Formula & Theory & Remark & Result \\
\hline
gas-phase reaction SiH3Cl + HF → SiH2FCl + H2 & ωB97M-V//PBE0-D3(BJ) & - & reaction enthalpy at 298 K -125.6 kJ/mol; Gibbs energy of reaction at 298 K and 1 bar -122 kJ/mol; Gibbs energy of reaction at 500 K and 1 bar -119 kJ/mol; Gibbs energy of reaction at 700 K and 1 bar -118 kJ/mol \\
gas-phase dissociative electron attachment e⁻ + SbH2(SMe) → SbH2 + SMe⁻ & ωB97M-V//ωB97X-D3(BJ) & not checked against measurements & thermochemical threshold energy at 0 K 0.53 eV \\